DFT results

According to B2GP-PLYP-D3(BJ)//ωB97X-D3(BJ), the gas-phase dissociative ionization e⁻ + Ru(CO)3(PMe3) → Ru(CO)3 + PMe3⁺ + 2 e⁻ (remark: not checked against measurements) has a thermochemical threshold at 0 K of 10.11 eV.

At the ωB97M-V//ωB97X-D3(BJ) level, the gas-phase dissociative ionization e⁻ + Hf(OiPr) → Hf + OiPr⁺ (rearranged) + 2 e⁻ (remark: not checked against measurements; an atom's spin-orbit lowering may be too small) shows a thermochemical threshold at 0 K of 10.81 eV.

At the PBE0-D3(BJ)//ωB97X-D3(BJ) level, the gas-phase DEA pathway of SnCl<sub>2</sub>(NH<sub>3</sub>) with SnCl<sub>2</sub>⁻ as the ionic fragment and NH<sub>3</sub> as the neutral fragment (remark: not checked against measurements) shows a thermochemical threshold at 0 K of -0.69 eV.

At the r²SCAN-D4//ωB97X-D3(BJ) level, the F-loss channel forming MoF<sub>4</sub>(NH<sub>2</sub>)⁻ in DEA to gaseous MoF<sub>5</sub>(NH<sub>2</sub>) (remark: not checked against measurements) shows a thermochemical threshold at 0 K of 1.47 eV.

At the r²SCAN-D4//ωB97X-D3(BJ) level, the reaction In(NCO)<sub>2</sub>(g) + e⁻ → In(NCO)⁺(g) + NCO⁻(g) + e⁻ (remark: not checked against measurements) shows a thermochemical threshold at 0 K of 7.82 eV.

At the PBE0-D3(BJ)//ωB97X-D3(BJ) level, the gas-phase reaction e + SnH<sub>2</sub>(CF<sub>3</sub>) → SnH<sub>2</sub>⁺ + CF<sub>3</sub> + 2e (dissociative ionization, cation as a weakly bound fragment complex) (remark: not checked against measurements) shows a thermochemical threshold at 0 K of 9.37 eV.

At the PBE0-D3(BJ)//ωB97X-D3(BJ) level, the gas-phase ion-pair formation e⁻ + MoHF3 → MoF3⁺ + H⁻ + e⁻ (remark: not checked against measurements) shows a thermochemical threshold at 0 K of 11.30 eV.

According to r²SCAN-D4//ωB97X-D3(BJ), H⁻ formation from gaseous RuH(CO)<sub>3</sub> by electron-induced ion-pair dissociation, leaving Ru(CO)<sub>3</sub>⁺ (remark: not checked against measurements) has a thermochemical threshold at 0 K of 9.59 eV.